First-principles data

According to LDA, Sn2Ge5Si in Ama2 has a total-energy difference E − E(ordered I-4) of 20.99 meV atom⁻¹. At the HSE06+D3(BJ) level, ZnGa2Te4 in Fmm2 (remark: doubtful: it includes the strain energy of another functional's geometry) shows a total-energy difference E − E(ordered I-4) of 7.150 meV atom⁻¹. At the r2SCANh level, SrCaZrTiO6 in P-42c (remark: doubtful: it includes the strain energy of another functional's geometry) shows a total-energy difference E − E(ordered I-4) of 15.50 meV atom⁻¹. At the r2SCAN level, BaSrHfSnO6 in P4/n shows a total-energy difference E − E(ordered I-4) of -2.265 meV atom⁻¹. According to r2SCAN, In2YAlN4 in P1 has a total-energy difference E − E(ordered I-4) of -4.361 meV atom⁻¹. According to PET-OMat-S (machine-learned potential), Ag2CdGeSe4 in Fmm2 has a total-energy difference E − E(ordered I-4) of 7.593 meV atom⁻¹. At the LAK level, ZnIn2S4 in Aem2 (remark: doubtful: it includes the strain energy of another functional's geometry) shows a total-energy difference E − E(ordered I-4) of 12.92 meV atom⁻¹. According to r2SCAN, HgGa2S4 in Aem2 has a total-energy difference E − E(ordered I-4) of 26.54 meV atom⁻¹. At the PET-OMAD-S (machine-learned potential) level, In2GaAlN4 in Ama2 shows a total-energy difference E − E(ordered I-4) of 28.11 meV atom⁻¹.